DFT results

formula	system	functional	distance between Fe and C [Å]	distance between Fe and N [Å]	C-Fe-N bond angle [°]
gaseous Fe(CO)(NO)	name: carbonyl(nitrosyl)iron	ωB97X-D3(BJ)	1.837	1.743	136